Calculated properties

Compound & Symmetry & System & Functional & Remark & Energy of formation [eV per atom] \\
\hline
Se$_{4}$SnTi & C2/m & free-standing 2D crystal, 1-layer-thick film & HSE06+D3(BJ) & doubtful: it includes the strain energy of another functional's geometry & -0.60 \\